DFT results

| crystal | space group | method | mean atomic volume [Å3/atom] |
|---|---|---|---|
| CsPaF6 | R-3, rhombohedral | DFT (r2SCAN) | 19.3 |